Calculated properties

Within GGA-PBEsol, Ta3VN2 (P3m1) is found to have a K_0 of 276 GPa.
Y3RhIn2Al3 (P-62m) was studied in SevenNet-l3i5 (machine-learned potential), where its K_0 equals 75 GPa.
CuMgZnAlS4 (I-4) was studied in GGA-PBEsol, where its K_0 equals 77 GPa.
Within GGA-PBEsol, Na2Ag2Cl3Br (P4/mmm) is found to have a K_0 of 38 GPa.